| Formula | Space group | Functional | Result |
|---|---|---|---|
| MgAl2Se4 | Fd-3m | r2SCAN | bulk modulus 70 GPa |
| Mn3W2Br12 | C2/m | r²SCAN+U+rVV10 | energy above the lowest-energy combination of other phases 26 meV per atom |
| hexagonal ScNb3S6 | P6322 | r2SCAN | average volume per atom 19 Å3/atom |
| cubic lead(II) oxide | P-43m | r²SCAN+rVV10 | magnetization M 0.0 μ_B/atom |